Simulation summary

InAlN2 (Cm), -0.75% isotropic strain within the (001) plane by r²SCAN → minimum optical phonon frequency ω_min at the Γ point (imaginary modes negative) 95.28 cm^-1, mean electronic dielectric constant ε_∞ 5.540, n_∞ (orientational average) 2.354
Al2CuTa (I-4m2) by MACE-MPA-0 (machine-learned potential) → minimum optical phonon frequency ω_min at the Γ point (imaginary modes negative) 110.0 cm^-1
half-Heusler BiPtY, +1.6% uniaxial strain parallel to [001] by MACE-MPA-0+D3(BJ) (machine-learned potential) → minimum optical phonon frequency ω_min at the Γ point (imaginary modes negative) 118.2 cm^-1
TaAs2 (I4/mmm) by PBE+D3(BJ) → minimum optical phonon frequency ω_min at the Γ point (imaginary modes negative) 169.0 cm^-1